- clean monoclinic ZrO₂(1̄11) surface, ligand transfer O* + TiF4 → O-TiF3* + F*, which hands F to a top Zr atom (originally bonded to 6 O), lateral cell area of 1.33 nm²: rev-vdW-DF2//r2SCAN+rVV10 (remark: not checked against measurements) activation energy from the adsorbed state 0.24 eV, TS energy relative to separated reactants -2.10 eV, reverse barrier 0.12 eV, overall barrier height, max(Ej − Ei) for state j after state i 0.24 eV
- α-cristobalite SiO₂(101) surface with 4.9 Si-CH₃ groups per nm², etch step (*O)3Si(CH3) + HF(g) + NH3(g) → (*O)3SiF + CH4(g) + NH3(g) (HF replacing CH3, with NH3 as the proton's relay), periodic slab with a lateral area of 1.63 nm²: rev-vdW-DF2//r2SCAN+rVV10 (remark: r2SCAN+rVV10 missed its lab check on barriers) activation energy from the adsorbed state 1.54 eV, barrier height relative to the separated reactants 0.60 eV, backward activation energy Ea,b (adsorbed products as reference) 2.48 eV
- uncovered AlN (101̄0) crystal face, etch step (*F)(*NH)AlF2 → the surface without it + AlF3(g) (AlF3 leaving; once the site has reacted with 3 HF), periodic slab with a lateral area of 0.93 nm²: RPBE//r2SCAN+rVV10 (remark: not checked against measurements; a higher saddle may lie on the way; it's only for a move to another site; the saddle may be that of another motion) E_act (from an intermediate) 0.15 eV, backward activation energy Ea,b (adsorbed products as reference) 0.24 eV, overall Ea (max. rise from any state to a later one, incl. desorption) 2.98 eV
- (2×1)-reconstructed Si(001) slab with the remaining surface sites capped by H atoms, reaction Ga(CH3)2* + H* → GaCH3* + CH4(g) (elimination from an adsorbed fragment; the group's CH3 leaves with the other site's H, and its Ga atom bonds to that site) at the two atoms of one dimer (Si-Ga(CH3)2 and Si-H), periodic cell with a 2.36 nm² cross section: HSE06-D3(BJ)//r2SCAN+rVV10 with a ωB97M-V cluster correction (remark: not checked against measurements) energy barrier 2.31 eV, reverse energy barrier from the product state before desorption 1.37 eV
- NH₂/NH-terminated β-Si₃N₄(0001) (6.0 and 6.0 nm⁻², respectively), reaction N-H* + N-Ti(OiPr)3* → (N)2Ti(OiPr)2* + iPrOH (later ligand exchange; following N-H* + Ti(OiPr)4 → N-Ti(OiPr)3* + iPrOH; the grafted Ti is bonded to one NH of the surface), periodic cell with a 1.50 nm² cross section: HSE06-D3(BJ)//r2SCAN+rVV10 with a ωB97M-V cluster correction (remark: r2SCAN+rVV10 missed its lab check on barriers; may be largely strain) energy barrier 1.17 eV, reverse energy barrier from the product state before desorption 0.25 eV, overall Ea (max. rise from any state to a later state, incl. desorption) 1.50 eV
- fluorinated wurtzite ZnO(101̄0) with 11.9 F/nm², ligand transfer F* + Zn(acac)2 → acac* + ZnF(acac), which hands acac to a top Zn atom (originally bonded to 4 F and 1 O), lateral cell area of 1.34 nm²: RPBE//r2SCAN+rVV10 (remark: r2SCAN+rVV10 missed its lab check on barriers; a higher saddle may lie on the way; a lower path may exist; crowded by its periodic images; the saddle may be that of another motion; the surface is metastable, as it has a lower form) activation energy from the adsorbed state 1.32 eV, TS energy relative to separated reactants 1.55 eV, reverse activation energy from an intermediate 0.15 eV
- otherwise bare GaSb(110), reaction AsH2C(CH3)3(g) + Cl* → AsHC(CH3)3* + HCl(g) (exchange with a surface group; the molecule's H atom bonds to the surface group's Cl atom, and the rest of the molecule stays on the surface) at a surface Ga atom, neighbouring Sb site occupied by H, cell area 1.58 nm²: r2SCAN+rVV10 (remark: not checked against measurements) activation energy from the adsorbed state 1.24 eV, transition state energy with respect to the isolated reactants 0.03 eV, energy barrier of the reverse surface reaction, from adsorbed products 0.10 eV, effective energy barrier including the desorption step (largest climb from any state to any later state) 1.67 eV
- clean (110) surface of GaAs, reaction Al(CH3)3(g) → Al(CH3)2* + CH3* (dissociative adsorption; Al(CH3)2 goes to the Ga atom and CH3 to the As atom) at two top atoms that face each other across a trough (bare Ga and bare As), 1.35 nm² slab cell: rev-vdW-DF2//r2SCAN+rVV10 (remark: r2SCAN+rVV10 missed its lab check on barriers) activation energy from the adsorbed state 2.00 eV, transition state energy with respect to the isolated reactants 1.06 eV, reverse barrier 0.97 eV
- TiSi₂O₆ in the amorphous state, reaction Ti-O + NH3 → Ti-NH2 + H-O of one molecule with one Ti-O bond, for the bond with the lowest-energy transition state found: r2SCAN on r2SCAN+rVV10 geometries (remark: barely checked against measurements; a learned potential made the glass; probably about 0.2 eV too low, to judge by coupled cluster on molecules; the search is unsure in glasses with a metal; a higher saddle may lie on the way) activation energy Ea from the lowest-energy pre-reaction state at the bond 1.01 eV
- adsorbate-free Ta(110), reaction O2 → O* + O* (dissociative adsorption), 1.23 nm² slab cell: r2SCAN+rVV10 (remark: this method missed its lab check on barriers; no saddle was found) reaction barrier referenced to the starting point of the path 0.00 eV
- germanium (100) surface in the 2×1 reconstruction with one bromine atom at each end of every dimer, etch step (*Ge)GeBr3 → *GeBr + GeBr2(g) (GeBr2 leaving; once the site has reacted with 2 Br2), periodic slab with a lateral area of 1.28 nm²: r2SCAN+rVV10 (remark: this method missed its lab check on barriers; a state is metallic, and so sensitive to the k-mesh; includes the strain of a crowded layer; other bonds change too; the group first parts from its back bond; the path was followed in a higher electronic state) E_act (from an intermediate) 0.70 eV
- GaN(101̄0) surface, no adsorbates or surface termination groups, reaction WF6 → WF5* + F* (dissociative adsorption), 0.99 nm² slab cell: r2SCAN+rVV10 (remark: this method missed its lab check on barriers; a higher saddle may lie on the way; the saddle covers only a later part of the step) activation energy from the adsorbed state 0.16 eV, transition state energy with respect to the isolated reactants -2.43 eV
- bare GaP(110), etch step COF2(g) → COF (on 1 P) + F (on 1 Ga) (COF2 breaking its C-F bond), 1.25 nm² cell: HSE06-D3(BJ)//r2SCAN+rVV10 (remark: not checked against measurements; the path starts from an adduct; the saddle covers only a later part of the step) activation energy from the adsorbed state 0.18 eV, TS energy relative to separated reactants -0.42 eV, overall barrier height, max(Ej − Ei) for state j after state i 0.18 eV
- GaF₃(011̄2) carrying one additional GaF₃ formula unit, ligand transfer F* + SiCl2(CH3)2 → Cl* + SiFCl(CH3)2, which hands Cl to the added Ga atom (originally bonded to 6 F), lateral cell area of 2.01 nm²: RPBE//r2SCAN+rVV10 (remark: r2SCAN+rVV10 missed its lab check on barriers; a bond has opened before the start, over an unknown barrier; a higher saddle may lie on the way; the barrier may be largely the molecule's release from another site) activation energy from the adsorbed state 1.08 eV, TS energy relative to separated reactants 1.38 eV, transition-state energy relative to the adsorbed products 0.58 eV
- hydroxylated monoclinic HfO₂(1̄11) with 2.3 terminal and 2.3 bridging OH/nm², reaction O-H* + VO(OiPr)3 → O-VO(OiPr)2* + iPrOH (first ligand exchange), 1.31 nm² slab cell: HSE06-D3(BJ)//r2SCAN+rVV10 (remark: r2SCAN+rVV10 missed its lab check on barriers) activation energy from the adsorbed state 0.52 eV, transition state energy with respect to the isolated reactants -2.26 eV
- La₂Hf₂O₇ in the amorphous state, reaction La-O + H2O → La-OH + H-O of one molecule with one La-O bond, for the bond with the lowest-energy transition state found: PBE0-D3(BJ) on r2SCAN+rVV10 geometries (remark: barely checked against measurements; a learned potential made the glass; probably about 0.2 eV too low, to judge by coupled cluster on molecules; the search is unsure in glasses with a metal; the attacked bond doesn't fully break) activation energy Ea from the lowest-energy pre-reaction state at the bond 0.10 eV
- LaF3(0001), ligand transfer F* + NbCl5 → Cl* + NbFCl4, which hands Cl to a top La atom (originally bonded to 9 F), 1.33 nm² cell: RPBE//r2SCAN+rVV10 (remark: r2SCAN+rVV10 missed its lab check on barriers; a higher saddle may lie on the way; a lower path may exist) activation energy from the adsorbed state 1.12 eV, TS energy relative to separated reactants 1.09 eV, transition-state energy relative to the adsorbed products 0.02 eV
- anatase TiO₂(001) with a terminal hydroxyl coverage of 4.7 OH/nm², reaction O-H* + AlCl3 → O-AlCl2* + HCl (first ligand exchange), 1.28 nm² slab cell: r2SCAN+rVV10 (remark: this method missed its lab check on barriers) activation energy from the adsorbed state 0.83 eV, transition state energy with respect to the isolated reactants -1.40 eV, reverse activation energy from an intermediate 0.71 eV